At the r²SCAN level, Mg<sub>2</sub>HfVN<sub>4</sub> (space group I-4m2) shows an E<sub>f</sub> of -1.34 eV atom⁻¹.

At the r2SCAN+rVV10 level, Bi<sub>2</sub>IrO<sub>5</sub> (space group P1) shows an E<sub>f</sub> of -1.18 eV atom⁻¹.

According to r²SCAN, Fe3GaSn2 (space group P6/mmm) has an E<sub>f</sub> of 0.00 eV atom⁻¹.

According to r²SCAN, body-centered cubic technetium has an E<sub>f</sub> of 0.23 eV atom⁻¹.

At the r²SCAN level, Nd<sub>2</sub>Tb<sub>4</sub>O<sub>8</sub>(O<sub>2</sub>) (space group C2/m) shows an E<sub>f</sub> of -3.50 eV atom⁻¹.

According to revTPSS, MnFe5 (space group F-43m) has an E<sub>f</sub> of 0.15 eV atom⁻¹.

At the r²SCAN level, ordered In<sub>2.5</sub>Al<sub>0.5</sub>O<sub>2</sub> (space group R-3m) shows an E<sub>f</sub> of -1.40 eV atom⁻¹.

At the r2SCAN+U level, Fe2F5 (space group P-1) shows an E<sub>f</sub> of -2.56 eV atom⁻¹.

According to r²SCAN, Pt<sub>2</sub>Au<sub>2</sub>IrO<sub>5</sub> (space group Pmn2<sub>1</sub>) (spin polarization neglected) has an E<sub>f</sub> of -0.53 eV atom⁻¹.

At the r²SCAN level, Ba<sub>3</sub>Sn<sub>3</sub>Bi<sub>4</sub> (space group P2<sub>1</sub>/m) shows an E<sub>f</sub> of -0.65 eV atom⁻¹.

According to r2SCAN+U, Fe<sub>2</sub>Si<sub>2</sub>O<sub>7</sub> (space group Aea2) has an E<sub>f</sub> of -2.38 eV atom⁻¹.

According to r²SCAN, Pt4Au5P (space group Cmmm) has an E<sub>f</sub> of -0.14 eV atom⁻¹.